Calculated properties

formula & system & functional & remark & segregation energy from the film's middle (negative if favorable) [eV per Zr] \\
\hline
unsupported 6-cation-layer (100) slab cleaved from ferroelectric o-HfO₂ (Pca21) & polar axis c, 1 by 2 supercell, bare, Zr_Hf doping at 1 per 51 Å² cell, dopants in the subsurface cation layer & LDA on r2SCAN+rVV10 geometries & the same calculation in r2SCAN+rVV10 missed its lab check & -0.022 \\